Computed values

## 3C-SiC, Nb_{C} center, q = +3, off-site relaxation to a geometry resembling Nb_i + neighboring vacancy, w/o free-carrier scattering
HSE06 (partly with r2SCAN force constants) + T-matrix and Boltzmann transport results
remark: the same calculation in r2SCAN missed its lab check on dopants that give free carriers; the defect's scattering is probably a little low; may not be converged in the phonon mesh
lattice thermal conductivity (LTC) with 1 × 10^17 defects/cm^3 at T = 300 K: 536 W/mK
lattice thermal conductivity at 300 K for a defect concentration of 1 × 10¹⁸ cm⁻³: 496 W/mK
lattice thermal conductivity at 300 K for a defect concentration of 1 × 10¹⁹ cm⁻³: 347 W/mK
lattice contribution to the thermal conductivity at 300 K with 1 × 10²⁰ defects per cm³: 158 W/mK